Simulation summary

Compound	Space group	System	Method	Remark	Result	lab value
Cu2HgSiS4	I-42m, #121	-	HISS	-	calculated Eg 2.25 eV	-
Ti3Co6Ni2Pt	C2/m	-	MACE-MPA-0 (machine-learned potential)	-	bulk modulus B0 213 GPa	-
NbVIr2O8	Immm, #71	-	LDA	doubtful: it includes the strain energy of another functional's geometry	ΔHf -2.08 eV atom⁻¹	-
Na2ZrAs2	P-3m1, #164	-	r2SCAN	-	mean atomic volume 22.9 Å³ per atom	-
LiScCuAl	F-43m, #216	same cell size and shape as LiScAuAl	rev-vdW-DF2	-	average DOS within approximately ±0.2 eV of the Fermi level 0.185 states/eV per atom; Fermi-surface average of vF 3.175 10⁵ m/s	-
Sc6PdAuIn4	I4/mmm, #139	-	PBEsol	-	calculated Eg 0.00 eV	-
Ta3Rh5	Amm2, #38	-	r2SCAN	-	ΔHf -0.52 eV atom⁻¹	-
Zn2TeS	Pmc21, #26	-	r2SCAN	-	mean atomic volume 23.8 Å³ per atom	-
K3Na6As2P	Immm, #71	-	r2SCAN	-	mean atomic volume 24.1 Å³ per atom	-
Ca2CoPtN	P4/mmm, #123	-	mBEEF	-	ΔHf -0.65 eV atom⁻¹	-
BaLaCd2Sn2	P-3m1	on the lattice of BaLaAu2Sn2	PBEsol	-	average DOS within approximately ±0.2 eV of the Fermi level 0.512 states/eV per atom; direction-averaged ωp 2.990 eV; in-plane Drude plasma frequency 3.548 eV; c-axis Drude plasma frequency 1.279 eV; (ρλ)_avg over directions 25.51 10⁻¹⁶ Ω m²; ρλ perpendicular to the c-axis 18.59 10⁻¹⁶ Ω m²	-
MgTiO3	Cmcm	on the lattice of MgSiO3	HSE06	-	calculated lowest direct band-gap energy E_dir 3.452 eV	unstrained MgTiO3 (geikielite, R-3): band gap 3.7 eV